DFT results

At the r2SCAN (on a learned potential's structure) level, the Σ11(113) copper grain boundary with the atom at its largest-volume site removed shows a specific resistance of 0.062 fΩ m².
At the r2SCAN (on a learned potential's structure) level, a Σ5(310) grain boundary in Cu, second form, with O in hole 3 shows a specific resistance of 0.784 fΩ m².